Simulation summary

With DD-r2SCANH, we obtain for O3-NaScO2 in R-3m a difference between the lowest direct and fundamental band gaps (E$_{dir}$ − E$_{g}$) in DD-r2SCANH of 0.73 eV.
With DD-r2SCANH with spin-orbit coupling, we obtain for SrNb2Se4 in Pmn21 a difference between the lowest direct and fundamental band gaps (E$_{dir}$ − E$_{g}$) in DD-r2SCANH of 0.28 eV.